[optB86b-vdW] a parallel bilayer of GaS sliding from AbbA BccB to AbbA CaaC stacking, under a vertical pressure of 2 GPa, sites lettered from the bottom, anions in capitals (remark: the same calculation in r2SCAN+rVV10 missed its lab check): shear domain wall width (Frenkel-Kontorova model) = 2.95 nm
[r²SCAN+rVV10] antiparallel bilayer of CdI2-structured PbCl2 translating from AbC AcB to AbC BaC stacking, stacking sequence read from the bottom up, capital letters denote anions (remark: this method missed its lab check): shear domain wall width (Frenkel-Kontorova model) = 1.87 nm
[DFT-LDA] antiparallel bilayer of CdI2-structured ZnBr2 translating from AbC AcB to AbC BaC stacking, stacking sequence read from the bottom up, capital letters denote anions (remark: the same calculation in r2SCAN+rVV10 missed its lab check): shear domain wall width (Frenkel-Kontorova model) = 3.42 nm
[r²SCAN+rVV10] Al2Se3 bilayer of the α-In2Se3 type, fourfold faces on the outside, going from AbBcA BaCcB to AbBcA CbAaC stacking by sliding, stacking sequence read from the bottom up, capital letters denote anions (remark: this method missed its lab check): shear domain wall width (Frenkel-Kontorova model) = 4.89 nm
[rev-vdW-DF2] WSSe homobilayer with atomic sequence Se-W-S-S-W-Se from the bottom, on the sliding pathway from AbA BcB to AbA CaC, compressive normal stress of 2 GPa across the layers, letters run bottom to top, capital letters denote anions (remark: the same calculation in r2SCAN+rVV10 missed its lab check; sensitive to the choice of valence shells): shear domain wall width (Frenkel-Kontorova model) = 3.07 nm